Crystal & Theory & Breaking Mo-N bond distance at the TS [angstrom] & Magnitude of the imaginary frequency at the transition state in the rigid-slab approximation [cm-1] & net atomic Bader charges summed over the adsorbate in the transition state [e] & Zero-point energy correction to the forward activation energy [eV] \\
\hline
transfer of one nitrogen atom from adsorbed MoONCl$_{2}$ to the Mo/N-terminated β-Mo$_{2}$N(001) surface to leave adsorbed MoOCl$_{2}$ & rev-vdW-DF2 & 2.76 & 264 & -1.87 & -0.04 \\
the reaction Mo(N(CH3)2)3* → Mo(N(CH3)2)2* + N(CH3)2* on Mo(110) & rev-vdW-DF2 & 2.90 & 170 & -0.55 & -0.04 \\